## otherwise H-covered GaN(0001) surface at +1.5% biaxial in-plane strain, reaction NH2* + H* → NH3(g) (recombinative desorption) at two neighbouring top atoms (Ga-NH2 and Ga-H), 0.75 ML H coverage, 1.08 nm² surface cell
transition-state theory on HSE06-D3(BJ)//r2SCAN+rVV10 results
remark: r2SCAN+rVV10 missed its lab check on barriers; the products lie above the transition state
base-10 logarithm of the barrier-crossing rate constant in s⁻¹ at 700 °C: 5.7
base-10 logarithm of the barrier-crossing rate constant in s⁻¹ at 900 °C: 6.9
base-10 logarithm of the barrier-crossing rate constant in s⁻¹ at 1100 °C: 7.7

## O-vacancy defect near the interface of an amorphous SiO2 film on amorphous InGaZnO4 (model #2), z = 1.2 Å into a-InGaZnO4 (z = 0 at interface 1), bonding neighbors: 1 In, 2 Zn
r2SCAN results
remark: one site in one model; one charge is only metastable; the glass itself may hold the carrier; the defect moves or rebonds away from this site; a nearby site is lower; not converged with the cell's size; a lower structure may be missing; the same calculation in HSE06 missed its lab check
E_t − E_v (+2/+1), a-InGaZnO4: 1.81 eV
E_t − E_v (+2/0), a-InGaZnO4: 1.55 eV

## I4/mmm Pt2Si(112) with one adsorbed O atom per cell, A = 137 Å² per surface cell
r2SCAN results
mean interatomic distance of bonded Pt–O pairs linking added atoms and substrate: 2.30 Å
mean interatomic distance of bonded Si–O pairs linking added atoms and substrate: 1.62 Å

## α-cristobalite SiO2(101) with 4.9 single silanols per nm², gain peak (mostly the symmetric C-H stretch of CH3 bonded to Si) in the infrared difference spectrum (after less before, reacting groups only, field normal to the surface, 20 cm-1 line width) of the step O-H* + SiMe3Cl → O-SiMe2Cl* + CH4, 1.6 nm² cell
r2SCAN+rVV10 results
remark: not checked against measurements; the product may have lower forms
gain in integrated IR intensity per cell, taken as that of one line of matching height: 1.1 km/mol